Simulation summary

| Compound | Space group | System | Method | Magnetic moment of Nb [μB] | Relaxation volume [Å³] | Shortest Nb-Cu distance [Å] | Shortest Nb-Al distance [Å] |
|---|---|---|---|---|---|---|---|
| CuAl2 | I4/mcm | Nb on Cu's site | r2SCAN | 0 | 14.4 | 2.57 | 2.61 |